{"compound": "CH₂CNH adsorbate on IrSi(011) with Si termination, indexed with axes b < a < c", "method": "rev-vdW-DF2", "N–H bond length in the adsorbate [Å]": 1.03}
{"compound": "amorphous oxide with a metal composition of In:Ga:Zn = 2:2:1", "system": "O atom (bonded to 2 In, 1 Ga and 1 Zn; 3.67 Å from the defect) at interstitial H (charge +1; as a hydroxyl; nearest metals Ga at 2.5 Å, In at 2.7 Å, Ga at 2.8 Å, Zn at 2.8 Å and In at 2.9 Å)", "method": "LAK on r²SCAN geometries", "remark": "such values missed their lab check; a learned potential made the glass", "electric quadrupole coupling constant C_Q of the O-17 nucleus [MHz]": 2.78}
{"compound": "nitrided SiO₂/Si(001)", "system": "Si dangling bond (backed by three Si, a model of the Pb1 centre) near the interface, 0.6 Å into the Si from interface 2", "method": "HSE06 hybrid DFT", "remark": "one site in one model; this method failed its lab check", "0/-1 trap level above the silicon valence band edge [eV]": 0.88}
{"compound": "m-HfO₂ (011) slab in vacuum (P21/c, 8 cation layers)", "system": "at +1.5% biaxial strain, bare", "method": "r²SCAN+rVV10", "remark": "not checked against measurements", "effective CN in cation plane 1, numbered from the surface inward and averaged over both faces": 5.2, "effective CN in cation plane 2, numbered from the surface inward and averaged over both faces": 6.4, "effective CN in cation plane 3, numbered from the surface inward and averaged over both faces": 6.7, "effective CN in cation plane 4, numbered from the surface inward and averaged over both faces": 6.7}
{"compound": "gaseous SbS⁻", "system": "triplet, anion of: antimony monosulfide", "method": "ωB97X-D3(BJ)", "Hirshfeld charge q(Sb) [e]": -0.40, "Hirshfeld charge q(S) [e]": -0.60, "Hirshfeld spin density on Sb": 1.54, "Hirshfeld spin density on S": 0.46}
{"compound": "a-In-Zn-O (cation ratio In:Zn = 1:5)", "system": "O atom (bonded to 1 In and 3 Zn; 2.48 Å from the defect) at interstitial H (charge -1; as H on metal; nearest metals Zn at 1.7 Å, Zn at 1.9 Å, Zn at 2.3 Å, Zn at 2.6 Å and Zn at 3.1 Å)", "method": "r2SCAN meta-GGA", "remark": "not checked against measurements; a learned potential made the glass; usually not the lowest form at this charge; without the cell's charged background, about 0.2 eV higher per unit of positive charge; with the core hole its sign may differ", "initial-state O 1s core-level shift (CLS) from the mean O binding energy in the defect-free film [eV]": 0.03, "defect-induced initial-state shift in the O 1s binding energy of the same atom [eV]": -0.30}
{"compound": "α-cristobalite SiO2(101) with 4.9 single silanols per nm²", "system": "loss peak (mostly the O-H stretch of OH bonded to Si) in the infrared difference spectrum (after less before, reacting groups only, field normal to the surface, 20 cm-1 line width) of the step O-H* + RuCp2 → O-Ru(C5H5)* + CpH, 1.6 nm² cell", "method": "r²SCAN+rVV10", "remark": "not checked against measurements; the product may have lower forms", "equivalent single-line IR intensity of the bleach (peak-height basis, per cell) [km/mol]": 7.6}
{"compound": "reaction Ir(EtCp)(cod)* → Ir(cyclo[CCH2CH2CHCHCH2CH2CH])(EtCp)* + H* on Ir(211)", "system": "cod: 1,5-cyclooctadiene", "method": "harmonic transition-state theory on optB88-vdW//rev-vdW-DF2", "remark": "the same calculation in rev-vdW-DF2 missed its lab check on barriers", "log10 of the forward rate constant in s⁻¹ at 200 °C": 11.4, "log10 of the forward rate constant in s⁻¹ at 300 °C": 11.8, "log10 of the forward rate constant in s⁻¹ at 400 °C": 12.1, "log10 of the reverse reaction rate per site in s⁻¹ at unit coverages and 300 °C": -2.5, "log10 of the reactive sticking probability at 300 °C": 0.0}
{"compound": "F-terminated Si(110) (one F per surface Si atom)", "system": "etch step (*Si)SiF3 + *Si-F → *Si-*Si + SiF4(g) (SiF4 leaving, with a neighbour's F; once the site has reacted with 2 F2), 1.25 nm² cell", "method": "r²SCAN+rVV10", "remark": "this method missed its lab check on barriers; a higher saddle may lie on the way; may include the relief of strain in an etched pit; the saddle covers only a later part of the step; the saddle covers only part of the step", "ΔE‡_rev (adsorbed products → TS) [eV]": 2.22}
{"compound": "monoclinic ZrO₂(-111) with a bridging hydroxyl coverage of 4.5 OH/nm²", "system": "reaction O-Hf(NMe2)3* + H2O → O-Hf(NMe2)2(OH)* + HNMe2 (co-reactant's ligand exchange; following O-H* + Hf(NMe2)4 → O-Hf(NMe2)3* + HNMe2; the grafted Hf is bonded to two O of the surface), 1.33 nm² cell", "method": "r²SCAN+rVV10", "Bader charge of the reacting Hf atom at the transition state [e]": 2.56, "Bader charge of the reacting N atom at the transition state [e]": -1.24, "Bader charge of the reacting O atom at the transition state [e]": -1.23, "Bader charge of the reacting H atom at the transition state [e]": 0.57}
{"compound": "the gas-phase reaction InMe → In + Me", "method": "r²SCAN-D4//PBE0-D3(BJ)", "remark": "not checked against measurements; spin-orbit coupling is treated only roughly", "BDE at 298 K [kJ mol⁻¹]": 199.5}
{"compound": "HfSiO₄ glass", "system": "one He atom, at one cell's lowest site, centred 3.15 Å from the nearest atom of the undisturbed glass, closest contact He to O 3.15 Å, at rest", "method": "r²SCAN+rVV10", "remark": "a learned potential made the glass", "rigid-host harmonic ω_max of the guest [cm^-1]": 90, "2nd largest harmonic wavenumber of the guest species with the host immobilized [cm^-1]": 70}